{"formula": "bare monoclinic HfO2(001)", "case": "surface O atom (bonded to 2 Hf, and to Al of the adsorbate; 0.1 Å above the adsorbate-free surface's top heavy atom; O-Hf 2.03 to 2.19 Å, O-adsorbate Al 1.83 Å) beside reacted AlEt3 (split into C4H10Al (on Hf and O) and C2H5 (on Hf)), coverage 0.95 per nm²", "xc": "PBEsol ΔSCF on r²SCAN+rVV10 geometries", "remark": "its lab check passed, but had no case like this; the surface is metastable, as it has a lower form; other products may be lower", "core-level O 1s binding energy (from the vacuum level of the adsorbate-free surface, calibrated to one measured line) [eV]": 536.06, "core-level O 1s binding-energy shift (relative to the substrate's own line) [eV]": -0.13}